First-principles data

RPBE//rev-vdW-DF2 run on the reaction (Cp)* → cyclo[CCHCHCHCH]* + H* on Si-terminated tetragonal MoSi2(112) (remark: not checked against measurements; the surface itself rearranges) finished: ΔE_r (each adsorbed species calculated separately) = 0.04 eV
HSE06-D3(BJ)//r²SCAN+rVV10 run on Si(110):H (1 H per top Si), etch step (*Si)(*SiH)SiF2 + HF(g) → (*SiH)SiF3 + *SiH (HF breaking the Si-Si back bond; once the site has reacted with 1 HF), simulation box with 1.25 nm² in-plane area (remark: r2SCAN+rVV10 missed its lab check on barriers; a higher saddle may lie on the way) finished: barrier height ΔE‡ above the adsorbed pre-reaction complex = 1.38 eV, transition state energy E_TS referenced to the free reactants = 1.13 eV, E_a (reverse) = 2.88 eV
PBE0-D3(BJ) on r²SCAN+rVV10 geometries run on a-SiC:H with 42 at.% H (modeled as Si40C44H60), reaction Si-CH3 + HF → Si-F + CH4 of one molecule with one Si-CH3 bond, at one 1.88 Å bond picked for a low transition state, with the attacked Si bonded to 2 C and 2 Si, and the leaving C to 3 H and 1 Si at angles of 108°, 109° and 114° to the bond (remark: barely checked against measurements; the glass is a bond-switching model; probably about 0.2 eV too low, to judge by coupled cluster on molecules) finished: saddle-point energy (isolated molecule + pristine glass taken as zero) = 1.35 eV, barrier height from the molecule's lowest-energy configuration adjacent to the bond = 1.53 eV
LAK on r²SCAN geometries run on a-InZnO (In:Zn = 1:3), O atom (bonded to 2 In and 2 Zn at 1.98 to 2.25 Å), quenched structure 1, no defects (remark: such values missed their lab check; a learned potential made the glass) finished: ¹⁷O quadrupole coupling C_Q (eQV_zz/h) = 1.78 MHz
rev-vdW-DF2//r²SCAN+rVV10 run on otherwise H-covered Si(110), reaction GeH3* + H* → GeH2* + H2(g) (elimination from an adsorbed fragment; the group's H leaves with the other site's H) at two bonded surface atoms (Ge-GeH3 and Ge-H), 1.25 nm² cell (remark: not checked against measurements; the path's product lies well above the lowest) finished: reaction energy with products at infinite separation = 1.45 eV, ΔE_r to the adsorbed product state, prior to desorption = 1.39 eV, desorption energy of the volatile product = 0.06 eV
r²SCAN ΔSCF on HSE06 geometries run on bilayer of a-ZrO2 on top of a-Al2O3, Al atom (bonded to 1 H at 1.61 Å and 4 O at 1.79 to 1.96 Å; bonded to the added H; 1.1 Å into the amorphous Al2O3 from the interface) at interstitial H (charge -1; 2.0 Å into the amorphous Al2O3 from the interface) in a stack (remark: atoms' shifts narrowly missed their lab check; one small model of the interface; includes a wider rearrangement of the stack; the frozen core made Al's shifts 12% off in test molecules) finished: Al 2p core-level shift relative to the same atom in the defect-free structure = -1.02 eV
r²SCAN ΔSCF on r²SCAN+rVV10 geometries run on hydroxylated monoclinic ZrO2 (-111) facet with 4.5 μ-OH groups per nm², surface Zr atom (bonded to 6 O, and to O of the adsorbate; 1.7 Å below the adsorbate-free surface's top heavy atom; one of 2 alike) beside the adsorbed product of the step OH* + CF3COOH → O2CCF3* + H2O, adsorbed at an areal density of 0.75/nm² (remark: its lab check passed, but had no case like this; the product may have lower forms; less sure for a transition metal in a compound) finished: E_B(Zr 3d5/2) − E_B(substrate Zr 3d5/2) = 0.13 eV, Zr 3d5/2 CLS in the initial-state approximation, relative to the substrate peak = 0.06 eV, relaxation contribution to the Zr 3d5/2 chemical shift with respect to the substrate peak = 0.07 eV
PBEsol (partly with r²SCAN force constants) + T-matrix and Boltzmann transport run on 4H-CSi (P6_3mc), C vacancy, polytype 4H, cubic (k) C site, charge state +2, N_def = 1E20 cm^-3, carrier scattering of phonons omitted (remark: the same calculation in r2SCAN missed its lab check on dopants that give free carriers; the defect's scattering is probably a little low; from a small supercell, whose images affect the defect strongly; a lower structure may have been missed; this charge state may not be the stable one) finished: lattice thermal conductivity perpendicular to the c axis at 300 K = 177 W/m·K, c-axis lattice thermal conductivity κ_L at 300 K = 159 W/m·K
DD-r²SCAN run on baddeleyite-type HfO2, B_i center, M_tot = 1 μ_B at q = 0, M_tot = 0 μ_B at q = -1 (remark: one charge is never the lowest (negative U); one vibration describes it poorly; such values missed their lab check) finished: dimensionless Huang–Rhys coupling constant S for the defect relaxing in charge state 0 from its charge -1 geometry = 28, effective vibrational quantum ħΩ at charge 0 along the generalized coordinate Q between charge states 0 and -1 = 53 meV, dimensionless Huang–Rhys coupling constant S for the defect relaxing in charge state -1 from its charge 0 geometry = 36, effective vibrational quantum ħΩ at charge -1 along the generalized coordinate Q between charge states 0 and -1 = 30 meV
ωB97M(2)//PBE0-D3(BJ) run on gas-phase reaction RuBr2 → RuBr + Br (remark: not checked against measurements; spin-orbit coupling is treated only roughly) finished: BDE_298 = 337.9 kJ/mol
r2SCAN run on Si dangling bond (backed by one Ge, one O and one Si) with added SH near the interface of HfO2/SiO2 on Si0.75Ge0.25(001) strained to Si, Si0.75Ge0.25 side, 0.6 Å from interface 1, i.e. the upper (001) face of Si0.75Ge0.25 meeting SiO2 (remark: one site in one model; the site was built around H, so may be tight; a lower structure may be missing; not checked against measurements) finished: binding energy (positive if bound) relative to a free SH radical, charge 0 before and after = 2.88 eV, binding energy (positive if bound) relative to a free SH radical (Fermi level at the VBM of Si0.75Ge0.25) = 2.88 eV, binding energy (positive if bound) relative to a free SH radical (Fermi level at mid-gap of Si0.75Ge0.25) = 2.88 eV, binding energy (positive if bound) relative to a free SH radical (Fermi level at the CBM of Si0.75Ge0.25) = 2.88 eV
transition-state theory on PBE0-D3(BJ) run on gas-phase reaction As(NEt2)3 → As(NHEt)(NEt2)2 + C2H4 (remark: not checked against measurements) finished: log10 of the high-pressure-limit rate constant in s⁻¹ at 200 °C = -15.3, log10 of the high-pressure-limit rate constant in s⁻¹ at 300 °C = -10.3, log10 of the high-pressure-limit rate constant in s⁻¹ at 400 °C = -6.7
rev-vdW-DF2 run on CCHCHCO + O → CCCHCO + OH reaction with all species adsorbed on W(110) (remark: the barrier may be too low, as DFT didn't follow the whole path) finished: length of the breaking C-H bond in the transition state = 2.03 Å, length of the forming H-O bond in the transition state = 1.02 Å, imaginary frequency of the transition state (magnitude, rigid slab) = 115 cm-1, total net Bader charge of the adsorbed species in the TS geometry = -2.90 e, zero-point energy contribution to the forward activation barrier = -0.10 eV
LAK on r²SCAN geometries run on amorphous InGaZnO4, O atom (bonded to 2 In and 1 Zn; 2.82 Å from the defect) at interstitial H (charge -1; as H on metal; nearest metals Zn at 1.8 Å, In at 2.0 Å, Ga at 2.8 Å, Ga at 3.1 Å and In at 3.2 Å) (remark: such values missed their lab check; a learned potential made the glass; usually not the lowest form at this charge) finished: ¹⁷O quadrupole coupling C_Q (eQV_zz/h) = -2.88 MHz
rev-vdW-DF2 run on β-Mo2N(001) surface reaction NH3(ad) + F(ad) → NH2(ad) + HF(ad) (Mo/N termination) (remark: this method missed its lab check; the program warned about an electronic state; a lower minimum lies just before the saddle) finished: reaction barrier referenced to the separately adsorbed reactants = 1.25 eV
HSE06 on r²SCAN geometries run on a-InGaO (In:Ga = 2:1), O atom (bonded to 1 In and 2 Ga; 3.97 Å from the defect) at interstitial H (charge -1; as H on metal; nearest metals In at 1.9 Å, In at 1.9 Å, Ga at 2.5 Å, Ga at 2.6 Å and In at 3.2 Å) (remark: such values missed their lab check; a learned potential made the glass; usually not the lowest form at this charge; includes a lasting rearrangement of the glass) finished: ¹⁷O quadrupole coupling C_Q (eQV_zz/h) = 6.15 MHz
RPBE on rescaled r²SCAN geometries run on CoSi2 (Fm-3m), suspended 1.63 nm diameter [110]-oriented nanowire, wire stoichiometry Co21Si42, 63 atoms in the 1D unit cell, temperature 300 K, axial current flow (remark: not checked against measurements; the k-mesh may miscount a channel) finished: ballistic-limit conductance (chemical potential shift Δμ = -0.2 eV) = 17.0 G₀, ballistic-limit conductance (chemical potential shift Δμ = -0.1 eV) = 16.1 G₀, ballistic-limit conductance (chemical potential shift Δμ = +0.1 eV) = 17.0 G₀, ballistic-limit conductance (chemical potential shift Δμ = +0.2 eV) = 16.3 G₀
r²SCAN+rVV10 run on 180° polarization domain wall on (11-20) in wurtzite-structure Ga0.875Sc0.125N, inversion domain boundary of armchair type, one random atomic arrangement on 240 sites, no configurational averaging finished: mean Ga bond length in the bulk-like region of a domain = 1.951 Å, mean Sc bond length in the bulk-like region of a domain = 2.064 Å, average bond length of Ga at the domain wall = 1.946 Å, average bond length of Sc at the domain wall = 2.060 Å
r²SCAN+rVV10 run on a-HfSiO4, one Kr atom, at the transition state in one cell's bottleneck window, ringed by 4 hafnium, 2 silicon and 6 oxygen atoms, centered 2.04 Å from the nearest atom of the unperturbed matrix, closest approach 2.67 Å between krypton and oxygen (remark: a learned potential made the glass; the top is approximate, as no saddle converged) finished: Bader charge on Kr = 0.02 e, maximum host-atom displacement = 0.65 Å, glass deformation energy E_def = 0.92 eV
LAK + Boltzmann transport with a constant mean free path run on CrB-type AlZr, r2SCAN-relaxed structure, a < c < b (remark: the same calculation in r2SCAN missed its lab check; so anisotropic that a polycrystal's value can lie far from the mean) finished: ordinary R_H at 295 K (H ∥ a, low-field limit, negative if electron-like) = 12.0 ×10⁻¹⁰ m³/C, ordinary Hall coefficient R_0 at 295 K in a weak field parallel to b (negative for electron-like carriers) = 1.25 ×10⁻¹⁰ m³/C, normal Hall coefficient at 295 K in a weak magnetic field parallel to c (negative for n-type conduction) = 1.32 ×10⁻¹⁰ m³/C, low-field ordinary Hall constant at 295 K, averaged over field directions (positive if hole-like) = 4.84 ×10⁻¹⁰ m³/C
HSE06 on r²SCAN geometries run on a-InGaZnO (In:Ga:Zn = 1:1:2), O atom (bonded to 1 Ga and 3 Zn; 2.61 Å from the defect) at interstitial H (charge -1; as H on metal; nearest metals Ga at 1.6 Å, Zn at 1.9 Å, Zn at 2.3 Å, In at 3.0 Å and Zn at 3.2 Å) (remark: such values missed their lab check; a learned potential made the glass; usually not the lowest form at this charge; includes a lasting rearrangement of the glass) finished: ¹⁷O quadrupole coupling C_Q (eQV_zz/h) = -4.43 MHz
RPBE//rev-vdW-DF2 run on the reaction CHC* → C2* + H* on Ni/Si-terminated NiSi(010) (axes b < a < c) (remark: not checked against measurements; the surface itself rearranges) finished: ΔE_r (each adsorbed species calculated separately) = 0.42 eV
LAK on r²SCAN geometries run on a-InGaZnO (In:Ga:Zn = 2:1:2), Zn atom (bonded to 5 O; to 4 O without the defect; 3.49 Å from the defect) at an O vacancy (charge 0; the missing O was bonded to 1 In and 2 Ga; nearest metals Ga at 1.6 Å, Ga at 1.6 Å, In at 2.7 Å, Ga at 3.2 Å and Zn at 3.3 Å) (remark: such values missed their lab check; a learned potential made the glass) finished: electric quadrupole interaction constant C_Q(⁶⁷Zn) = -8.6 MHz
HSE06 on r²SCAN geometries run on a-InGaZnO (In:Ga:Zn = 2:1:1), O atom (bonded to 2 In, 1 Ga and 1 Zn; 3.55 Å from the defect) at interstitial H (charge -1; as a hydroxyl; nearest metals Zn at 2.5 Å, Ga at 2.8 Å, In at 2.8 Å, In at 3.0 Å and In at 3.0 Å) (remark: such values missed their lab check; a learned potential made the glass; it may ionize in a larger cell; metals trap two of the electrons, and in HSE06 such forms are almost never as stable as charge +1) finished: ¹⁷O quadrupole coupling C_Q (eQV_zz/h) = -3.92 MHz
LC-ωPBE-D3(BJ)/SMD//B3LYP-D4 run on aqueous cleavage of the Si-C bond of Si(OH)3-CH2Cl (a cluster model of a low-k film, as made or after a plasma) by water, associative mechanism in pure water, 3 extra explicit H2O, alternative to the lowest-energy path found (remark: this method missed its lab check) finished: ΔG‡ at 25 °C (maximum rise in G from the reactants or any prior minimum) = 185.7 kJ/mol
PBEsol run on interstitial N at the coincidence interface of B20 CoSi(001) with Ta-terminated WC-type TaN(0001), one solute atom per 1.54 nm², matched at 8:21 surface cells, rotated by 0°, TaN strained by -0.5% and -1.5% (remark: not checked against measurements; an idealized interface, with no sites tried inside the TaN; the interface was relaxed in a higher electronic state) finished: E_seg at the most stable site, relative to a bulk CoSi interstitial site (negative = bound) = -3.85 eV
r2SCAN run on LaNiSn2 (Cmcm), r2SCAN structure, axes a < c < b finished: G/A (ballistic) across (001) = 0.458 ×10¹⁵ S/m², G/A (ballistic) across (100) = 0.432 ×10¹⁵ S/m², G/A (ballistic) across (010) = 0.336 ×10¹⁵ S/m², G/A (ballistic) across (110) = 0.431 ×10¹⁵ S/m², G/A (ballistic) across (101) = 0.440 ×10¹⁵ S/m², G/A (ballistic) across (011) = 0.456 ×10¹⁵ S/m²
r²SCAN ΔSCF on r²SCAN+rVV10 geometries run on bare Mo(110), C atom (in C2H6N; bonded to 3 H and N; one of 2 alike) of the adsorbed product of the step SiMe3* → SiMe2* + Me* (earlier: SiMe3(NMe2) dissociates at its bond to NMe2), coverage 0.89 per nm² (remark: not checked against measurements; the product may have lower forms) finished: C 1s core-electron binding energy shift (ΔCEBE) from C with 3 H and one N as bonded neighbours in an isolated DMATMS molecule, adsorbate-free work function added = -1.11 eV, initial-state C 1s CLS (ref.: C bonded to 3 H and N in gas-phase DMATMS, work function Φ of the adsorbate-free surface added) = 1.60 eV, final-state component of the C 1s CLS vs C bonded to 3 H and N in Me3SiNMe2(g), with the adsorbate-free surface work function Φ added = -2.71 eV
HSE06 on r²SCAN+rVV10 geometries run on calcium-doped HfO2 in the polar Pca2_1 phase, Ca on 3.12% of cation sites with compensating V_O on 1.56% of O sites, Hf31CaO63 SQS (one configuration), (111) film strained biaxially by -2%, collective polarization reversal, anions crossing the cation planes, Pbcm-mediated (remark: not checked against measurements) finished: ΔE_sw (switching barrier) = 173.2 meV per formula unit
r²SCAN + SOC run on rock salt CTa (remark: not checked against measurements) finished: spin-summed Fermi surface area = 43.6 Å⁻², Fermi velocity averaged over the Fermi surface = 10.1 ×10⁵ m/s, N(E_F) = 0.300 states/(eV atom)
ωB97M-V/SMD//B3LYP-D4 with no outer waters and a literature proton hydration energy run on aqueous dissociation ([Cu(C3H4N2)(H2O)5]^2+ = [Cu(C3H4N2)(OH)(H2O)3]^+ + H2O + H^+), ligand, in any protonation state: pyrazole (remark: this method missed its lab check; the method's mean absolute error on like measurements is 4.1 log units) finished: pKa value at 25 °C = 4.1, standard reaction free energy ΔG° at 25 °C = 23.2 kJ/mol
DLPNO-CCSD(T)/CBS//B3LYP-D4 plus ωB97M-V/SMD solvation run on wet-etch reaction in which aqueous HF2⁻ breaks the Si-Si bond of silicon modeled as a Si(SiH3)(OH)2-SiH3 cluster, 3 additional explicit water molecules, 1 M etchant, associative mechanism (remark: this method missed its lab check; in ωB97M-V/SMD it lies below a neighboring minimum, so is no barrier from that side) finished: Gibbs free energy of TS3 (H transfer) relative to the separated reactants at 25 °C = 42.9 kJ/mol